Simulation summary

1. MoRu$_{7}$ (space group P-6m2, #187): r2SCAN average volume per atom 14 A^3/atom
2. EuTa$_{7}$O$_{19}$ (space group P6$_{3}$22, #182): r2SCAN average volume per atom 12 A^3/atom